| crystal | space group | case | functional | remark | result |
|---|---|---|---|---|---|
| rock salt YN | - | under biaxial strain of +1.6% in the (110) plane, other dimensions fixed | DFT-LDA | - | E_strained − E_unstrained 9.643 meV atom⁻¹; average of the two in-plane principal stresses (tension taken as positive) 6.756 GPa |
| MgHgZn2TeSe3 | Cm | (001)-plane biaxial strain: +3% | PET-OMat-S (machine-learned potential) | - | E_strained − E_unstrained 7.690 meV atom⁻¹; average of the two in-plane principal stresses (tension taken as positive) 1.442 GPa |
| Ti5Al | Cmmm | (001)-plane biaxial strain: +1.6% | EAM (force field) | - | E_strained − E_unstrained 3.447 meV atom⁻¹; average of the two in-plane principal stresses (tension taken as positive) 1.910 GPa |
| CrFe4Rh | F-43m | (001)-plane biaxial strain: +2.25% | SevenNet-0 (machine-learned potential) | - | E_strained − E_unstrained 8.167 meV atom⁻¹; average of the two in-plane principal stresses (tension taken as positive) 4.940 GPa |
| UMn2Ge2 | I4/mmm | (001)-plane biaxial strain: +1.2% | MACE-MPA-0 (machine-learned potential) | - | E_strained − E_unstrained 1.721 meV atom⁻¹; average of the two in-plane principal stresses (tension taken as positive) 1.369 GPa |
| Zr3NO | R-3 | applied [1-100]–[0001] shear of +3.38% | MACE-MPA-0 (machine-learned potential) | - | E_strained − E_unstrained 4.389 meV atom⁻¹; stress in shear 2.795 GPa |
| MoPt5Cu4 | P4/mmm | (001)-plane biaxial strain: +1% | SevenNet-0 (machine-learned potential) | - | E_strained − E_unstrained 2.092 meV atom⁻¹; average of the two in-plane principal stresses (tension taken as positive) 2.275 GPa |
| Y2Ir6B | Fm-3m | under biaxial strain of +2% in the (001) plane, other dimensions fixed | PET-MAD-S 1.6 (machine-learned potential) | - | E_strained − E_unstrained 18.89 meV atom⁻¹; average of the two in-plane principal stresses (tension taken as positive) 9.309 GPa |
| Ta2WN3 | P3 | (0001)-plane biaxial strain: -1.5% | PET-OMAD-S (machine-learned potential) | - | E_strained − E_unstrained 10.04 meV atom⁻¹; average of the two in-plane principal stresses (tension taken as positive) -10.08 GPa |
| PdNi5Te6Se2 | R3m | +1% biaxial strain in the (0001) plane | SevenNet-0 (machine-learned potential) | - | E_strained − E_unstrained 0.753 meV atom⁻¹; average of the two in-plane principal stresses (tension taken as positive) 0.577 GPa |
| Hf2SnS5Se | P3m1 | under biaxial strain of +3% in the (0001) plane, other dimensions fixed | PET-OMat-S+D3(BJ) (machine-learned potential) | - | E_strained − E_unstrained 19.99 meV atom⁻¹; average of the two in-plane principal stresses (tension taken as positive) 4.439 GPa |
| ZrTi3O8 | Pm | uniaxially strained by -2.4% along [010] | PET-MAD-S 1.6 (machine-learned potential) | - | E_strained − E_unstrained 7.416 meV atom⁻¹; σ (uniaxial, tension positive) -8.316 GPa |
| BaScB2O6 | R-3 | uniaxially strained by -1% along [1-100] | SevenNet-0 (machine-learned potential) | - | E_strained − E_unstrained 0.388 meV atom⁻¹; σ (uniaxial, tension positive) -0.886 GPa |
| HfScIr2 | P42/mmc | uniaxially strained by +3.6% along [100] | CHGNet 0.3.0 (machine-learned potential) | - | E_strained − E_unstrained 0.886 meV atom⁻¹; σ (uniaxial, tension positive) 0.548 GPa |
| HfTi3O8 | Cm | (100)-plane biaxial strain: -1% | DFT (PBEsol) | - | E_strained − E_unstrained 2.143 meV atom⁻¹; average of the two in-plane principal stresses (tension taken as positive) -2.673 GPa |
| Mn2Al3Ga3 | C222 | (001)-plane biaxial strain: +2.4% | HSE06 hybrid DFT | doubtful | E_strained − E_unstrained 7.474 meV atom⁻¹; average of the two in-plane principal stresses (tension taken as positive) 2.928 GPa |
| Ga3Al2P4Sb | R3m | (11-20)-plane biaxial strain: -0.75% | SevenNet-0 (machine-learned potential) | - | E_strained − E_unstrained 0.896 meV atom⁻¹; average of the two in-plane principal stresses (tension taken as positive) -0.866 GPa |
| PbGeTe6 | P4/mmm | +1.6% biaxial strain in the (110) plane | DFT (PBEsol) | doubtful | E_strained − E_unstrained 2.589 meV atom⁻¹ |
| La2Pt2Pd4B | I4/mmm | -2% biaxial strain in the (001) plane | PET-MAD-S 1.6 (machine-learned potential) | - | E_strained − E_unstrained 8.118 meV atom⁻¹; average of the two in-plane principal stresses (tension taken as positive) -3.825 GPa |
| As2Ga2S3Te3 | R3m | (0001)-plane biaxial strain: +1% | r2SCAN+rVV10 | - | E_strained − E_unstrained 1.322 meV atom⁻¹; average of the two in-plane principal stresses (tension taken as positive) 1.004 GPa |
| Fe5Si | P-3m1 | (0001)-plane biaxial strain: +0.5% | PET-OMat-S (machine-learned potential) | - | E_strained − E_unstrained 0.678 meV atom⁻¹; average of the two in-plane principal stresses (tension taken as positive) 1.930 GPa |
| Nb2NiPt | P2/m | (001)-plane biaxial strain: +1.5% | CHGNet 0.3.0 (machine-learned potential) | - | E_strained − E_unstrained 5.351 meV atom⁻¹; average of the two in-plane principal stresses (tension taken as positive) 1.524 GPa |
| Zn2TiO4 | P4322 | +1.5% biaxial strain in the (001) plane, other dimensions held | PET-OMat-S (machine-learned potential) | - | E_strained − E_unstrained 5.253 meV atom⁻¹; average of the two in-plane principal stresses (tension taken as positive) 4.829 GPa |
| Ca2Ga2O5 | Ima2 | +1% biaxial strain in the (001) plane | DFT (PBEsol) | - | E_strained − E_unstrained 1.874 meV atom⁻¹; average of the two in-plane principal stresses (tension taken as positive) 2.713 GPa |